Relaxed structures from a DFT study of SiCl adsorbed on Ru/Si-terminated CsCl-type RuSi(110) precovered with 14.4 Si per nm²

They can include metastable forms and reference structures, such as a clean host or a free molecule. Learned potentials proposed many of the starting structures, and made any amorphous part.

A slab (ClRu32Si47), relaxed in rev-vdW-DF2 with the first 32 atoms held:
80
Lattice="10.1525 0 0 -3.3842 9.5719 0 0 0 25" pbc="T T F"
Ru 0.846 1.196 6
Si 3.384 1.196 6
Ru 5.922 1.196 6
Si 8.46 1.196 6
Si 0 3.59 6
Ru 2.538 3.59 6
Si 5.076 3.59 6
Ru 7.614 3.59 6
Ru -0.846 5.982 6
Si 1.692 5.982 6
Ru 4.23 5.982 6
Si 6.768 5.982 6
Si -1.692 8.375 6
Ru 0.846 8.375 6
Si 3.384 8.375 6
Ru 5.922 8.375 6
Si 0 0 8.072
Ru 2.538 0 8.072
Si 5.076 0 8.072
Ru 7.614 0 8.072
Ru -0.846 2.393 8.072
Si 1.692 2.393 8.072
Ru 4.23 2.393 8.072
Si 6.768 2.393 8.072
Si -1.692 4.786 8.072
Ru 0.846 4.786 8.072
Si 3.384 4.786 8.072
Ru 5.922 4.786 8.072
Ru -2.538 7.179 8.072
Si 0 7.179 8.072
Ru 2.538 7.179 8.072
Si 5.076 7.179 8.072
Ru 0.865 1.218 10.122
Si 3.388 1.199 10.112
Si -0.036 3.532 10.136
Ru 7.593 3.589 10.127
Ru -0.857 5.975 10.125
Si 6.791 6.024 10.13
Si -1.669 8.417 10.138
Ru 0.85 8.378 10.118
Ru 5.917 8.388 10.122
Si 8.415 1.138 10.153
Ru 5.87 1.232 10.214
Ru 2.633 3.567 10.199
Si 5.104 3.627 10.185
Si 1.662 5.927 10.165
Ru 4.235 5.99 10.154
Si 3.349 8.315 10.178
Ru 0.756 4.584 12.149
Si 0.026 0.027 12.161
Ru 2.635 0.12 12.172
Ru 9.172 2.236 12.162
Si 1.736 2.357 12.2
Si 6.754 2.401 12.15
Si -1.654 4.756 12.154
Si 3.415 4.859 12.213
Ru 6.034 4.967 12.233
Ru 2.362 7.042 12.215
Si -0.049 7.199 12.15
Si 5.077 7.174 12.226
Ru -2.475 7.334 12.194
Ru 4.12 9.388 12.22
Si 1.688 9.543 12.223
Ru 4.333 2.627 12.667
Si -0.421 5.191 14.344
Si 7.433 5.843 14.264
Si -0.017 1.315 14.394
Si 7.957 2.146 14.377
Si 1.009 3.405 14.447
Si 6.2 3.734 14.372
Si 6.608 0.244 14.499
Si 3.139 6.326 14.469
Si 0.935 7.099 14.469
Si -2.882 8.376 14.458
Si -0.512 9.009 14.523
Si 4.742 8.069 14.553
Si 4.421 1.18 14.739
Si 3.246 3.939 14.65
Si 4.782 3.055 16.083
Cl 5.12 3.401 18.105

A slab (ClRu32Si47), relaxed in rev-vdW-DF2 with the first 32 atoms held:
80
Lattice="10.1525 0 0 -3.3842 9.5719 0 0 0 25" pbc="T T F"
Ru 0.846 1.196 6
Si 3.384 1.196 6
Ru 5.922 1.196 6
Si 8.46 1.196 6
Si 0 3.59 6
Ru 2.538 3.59 6
Si 5.076 3.59 6
Ru 7.614 3.59 6
Ru -0.846 5.982 6
Si 1.692 5.982 6
Ru 4.23 5.982 6
Si 6.768 5.982 6
Si -1.692 8.375 6
Ru 0.846 8.375 6
Si 3.384 8.375 6
Ru 5.922 8.375 6
Si 0 0 8.072
Ru 2.538 0 8.072
Si 5.076 0 8.072
Ru 7.614 0 8.072
Ru -0.846 2.393 8.072
Si 1.692 2.393 8.072
Ru 4.23 2.393 8.072
Si 6.768 2.393 8.072
Si -1.692 4.786 8.072
Ru 0.846 4.786 8.072
Si 3.384 4.786 8.072
Ru 5.922 4.786 8.072
Ru -2.538 7.179 8.072
Si 0 7.179 8.072
Ru 2.538 7.179 8.072
Si 5.076 7.179 8.072
Ru 0.829 1.214 10.095
Si 3.405 1.226 10.101
Ru 5.921 1.179 10.134
Ru 7.609 3.583 10.137
Ru 0.856 8.344 10.114
Si -1.688 8.397 10.136
Ru 5.925 8.361 10.127
Si 8.445 1.163 10.156
Si -0.011 3.564 10.172
Ru 2.549 3.593 10.153
Si 5.098 3.615 10.181
Ru -0.86 5.968 10.168
Si 1.667 5.961 10.185
Ru 4.218 5.984 10.176
Si 6.779 6.008 10.194
Si 3.359 8.338 10.177
Si -0.002 0.035 12.139
Ru 2.584 0.102 12.073
Si 5.079 0.007 12.23
Ru 9.266 2.3 12.2
Si 1.722 2.395 12.227
Ru 4.297 2.437 12.226
Si 6.803 2.359 12.154
Si -1.694 4.803 12.228
Si 3.359 4.8 12.213
Ru 5.982 4.835 12.236
Si 5.076 7.149 12.246
Si -0.028 7.228 12.183
Ru 4.182 9.444 12.219
Ru 0.796 4.681 12.251
Ru 2.425 7.107 12.269
Ru -2.507 7.327 12.265
Si 4.672 3.665 14.299
Si 0.137 1.638 14.439
Si -0.428 9.303 14.446
Si 6.784 0.604 14.482
Si 8.149 2.487 14.468
Si -0.189 5.531 14.454
Si 1.056 7.503 14.524
Si 4.901 8.429 14.55
Si -2.791 8.742 14.53
Si 4.567 1.362 14.576
Si 1.194 3.724 14.574
Si 6.807 4.383 14.612
Si 7.826 6.405 14.582
Si 3.222 6.815 14.6
Si 3.072 4.697 15.532
Cl 3.31 4.572 17.594

A slab (ClRu32Si47), relaxed in rev-vdW-DF2 with the first 32 atoms held:
80
Lattice="10.1525 0 0 -3.3842 9.5719 0 0 0 25" pbc="T T F"
Ru 0.846 1.196 6
Si 3.384 1.196 6
Ru 5.922 1.196 6
Si 8.46 1.196 6
Si 0 3.59 6
Ru 2.538 3.59 6
Si 5.076 3.59 6
Ru 7.614 3.59 6
Ru -0.846 5.982 6
Si 1.692 5.982 6
Ru 4.23 5.982 6
Si 6.768 5.982 6
Si -1.692 8.375 6
Ru 0.846 8.375 6
Si 3.384 8.375 6
Ru 5.922 8.375 6
Si 0 0 8.072
Ru 2.538 0 8.072
Si 5.076 0 8.072
Ru 7.614 0 8.072
Ru -0.846 2.393 8.072
Si 1.692 2.393 8.072
Ru 4.23 2.393 8.072
Si 6.768 2.393 8.072
Si -1.692 4.786 8.072
Ru 0.846 4.786 8.072
Si 3.384 4.786 8.072
Ru 5.922 4.786 8.072
Ru -2.538 7.179 8.072
Si 0 7.179 8.072
Ru 2.538 7.179 8.072
Si 5.076 7.179 8.072
Si 3.414 1.234 10.118
Ru 5.913 1.2 10.138
Ru 2.546 3.586 10.126
Si 5.103 3.625 10.141
Ru 7.596 3.596 10.133
Si 3.37 8.331 10.143
Si -1.675 8.403 10.134
Ru 0.842 8.361 10.113
Ru 5.929 8.378 10.136
Ru 0.852 1.202 10.157
Si 8.43 1.161 10.162
Si -0.02 3.542 10.176
Si 1.665 5.939 10.162
Ru -0.856 5.976 10.174
Ru 4.228 5.979 10.159
Si 6.785 6.021 10.167
Si 1.739 9.53 12.104
Si 0.039 0.06 12.216
Ru 2.682 0.136 12.192
Ru 9.139 2.267 12.206
Si 1.766 2.373 12.195
Si 6.733 2.395 12.209
Ru 4.331 2.591 12.241
Ru 0.792 4.593 12.232
Si -1.637 4.705 12.177
Si 3.331 4.805 12.18
Ru 6.071 4.957 12.243
Ru 2.404 7.05 12.217
Si -0.026 7.228 12.157
Si 5.081 7.181 12.193
Ru 4.14 9.422 12.195
Ru -2.47 7.384 12.258
Si 4.045 0.993 14.238
Si 7.537 5.769 14.194
Si 4.628 4.191 14.293
Si 6.42 0.441 14.403
Si 3.38 6.277 14.434
Si 1.078 6.87 14.418
Si -0.63 8.593 14.444
Si -0.325 1.269 14.456
Si 7.752 2.386 14.528
Si 1.024 3.151 14.464
Si -0.324 5.03 14.459
Si 4.617 8.254 14.484
Si 7.105 8.361 14.514
Si 3.152 2.812 15.414
Si 6.601 4.208 15.705
Cl 3.132 2.775 17.505

A slab (ClRu32Si47), relaxed in rev-vdW-DF2 with the first 32 atoms held:
80
Lattice="10.1525 0 0 -3.3842 9.5719 0 0 0 25" pbc="T T F"
Ru 0.846 1.196 6
Si 3.384 1.196 6
Ru 5.922 1.196 6
Si 8.46 1.196 6
Si 0 3.59 6
Ru 2.538 3.59 6
Si 5.076 3.59 6
Ru 7.614 3.59 6
Ru -0.846 5.982 6
Si 1.692 5.982 6
Ru 4.23 5.982 6
Si 6.768 5.982 6
Si -1.692 8.375 6
Ru 0.846 8.375 6
Si 3.384 8.375 6
Ru 5.922 8.375 6
Si 0 0 8.072
Ru 2.538 0 8.072
Si 5.076 0 8.072
Ru 7.614 0 8.072
Ru -0.846 2.393 8.072
Si 1.692 2.393 8.072
Ru 4.23 2.393 8.072
Si 6.768 2.393 8.072
Si -1.692 4.786 8.072
Ru 0.846 4.786 8.072
Si 3.384 4.786 8.072
Ru 5.922 4.786 8.072
Ru -2.538 7.179 8.072
Si 0 7.179 8.072
Ru 2.538 7.179 8.072
Si 5.076 7.179 8.072
Ru 0.814 1.217 10.126
Si 3.415 1.222 10.141
Ru 5.92 1.18 10.146
Ru 2.56 3.584 10.141
Ru 7.597 3.594 10.119
Ru -0.858 5.981 10.149
Ru 0.87 8.339 10.123
Si -1.685 8.39 10.146
Ru 5.932 8.374 10.138
Si 8.429 1.173 10.169
Si -0.034 3.566 10.163
Si 5.086 3.603 10.181
Si 1.681 5.947 10.182
Ru 4.22 5.991 10.152
Si 6.783 6.017 10.173
Si 3.373 8.335 10.179
Ru 2.586 0.045 12.1
Si 1.706 2.352 12.146
Si 0.007 0.057 12.178
Ru 9.163 2.335 12.212
Si 6.737 2.399 12.183
Ru 0.793 4.648 12.207
Si -1.682 4.817 12.197
Si 3.411 4.782 12.23
Ru 5.97 4.848 12.188
Si 0 7.206 12.188
Si 5.081 7.152 12.244
Ru 4.188 9.448 12.235
Si 1.709 9.562 12.184
Ru 4.272 2.429 12.264
Ru 2.46 7.067 12.274
Ru -2.498 7.291 12.259
Si -0.123 1.484 14.45
Si -0.379 8.993 14.444
Si 6.753 0.655 14.489
Si 4.472 1.156 14.539
Si 7.963 2.623 14.484
Si 3.465 3.188 14.482
Si 1.173 3.378 14.456
Si 6.544 4.545 14.549
Si -0.025 5.328 14.487
Si 3.498 6.728 14.525
Si -2.776 8.614 14.501
Si -2.16 6.288 14.55
Si 1.24 7.246 14.554
Si 4.918 8.523 14.565
Si 4.5 4.888 15.574
Cl 4.257 4.911 17.648

A slab (ClRu32Si47), relaxed in rev-vdW-DF2 with the first 32 atoms held:
80
Lattice="10.1525 0 0 -3.3842 9.5719 0 0 0 25" pbc="T T F"
Ru 0.846 1.196 6
Si 3.384 1.196 6
Ru 5.922 1.196 6
Si 8.46 1.196 6
Si 0 3.59 6
Ru 2.538 3.59 6
Si 5.076 3.59 6
Ru 7.614 3.59 6
Ru -0.846 5.982 6
Si 1.692 5.982 6
Ru 4.23 5.982 6
Si 6.768 5.982 6
Si -1.692 8.375 6
Ru 0.846 8.375 6
Si 3.384 8.375 6
Ru 5.922 8.375 6
Si 0 0 8.072
Ru 2.538 0 8.072
Si 5.076 0 8.072
Ru 7.614 0 8.072
Ru -0.846 2.393 8.072
Si 1.692 2.393 8.072
Ru 4.23 2.393 8.072
Si 6.768 2.393 8.072
Si -1.692 4.786 8.072
Ru 0.846 4.786 8.072
Si 3.384 4.786 8.072
Ru 5.922 4.786 8.072
Ru -2.538 7.179 8.072
Si 0 7.179 8.072
Ru 2.538 7.179 8.072
Si 5.076 7.179 8.072
Ru 0.833 1.207 10.143
Si 3.413 1.226 10.142
Si 5.093 3.614 10.139
Ru 7.612 3.58 10.127
Ru -0.856 5.985 10.146
Si 6.791 6.023 10.116
Si -1.663 8.422 10.13
Ru 0.845 8.372 10.105
Ru 5.929 8.373 10.13
Si 8.438 1.145 10.168
Ru 5.908 1.194 10.183
Si -0.023 3.543 10.157
Ru 2.553 3.583 10.155
Si 1.655 5.933 10.153
Ru 4.234 5.982 10.15
Si 3.368 8.319 10.176
Si 6.753 2.417 12.131
Si -1.67 4.771 12.144
Si 0.003 0.028 12.185
Ru 2.681 0.196 12.157
Ru 9.156 2.238 12.236
Si 1.686 2.378 12.194
Ru 0.737 4.598 12.215
Si 3.404 4.834 12.222
Ru 6.049 4.967 12.2
Ru 2.342 7.023 12.185
Si 5.093 7.164 12.24
Si -0.07 7.265 12.152
Ru -2.457 7.382 12.238
Ru 4.156 9.365 12.238
Si 1.737 9.465 12.189
Ru 4.335 2.621 12.329
Si 4.153 0.996 14.204
Si 7.251 5.876 14.236
Si 5.981 3.719 14.322
Si 7.777 2.046 14.416
Si -0.537 5.05 14.444
Si 3.057 6.047 14.434
Si 0.886 6.907 14.413
Si -2.556 8.612 14.449
Si 6.426 0.15 14.472
Si -0.101 1.342 14.463
Si 1.114 3.341 14.468
Si 3.585 3.561 14.576
Si 4.484 7.871 14.65
Si -0.345 8.816 15.208
Si 6.372 7.342 16.032
Cl -0.266 8.886 17.311
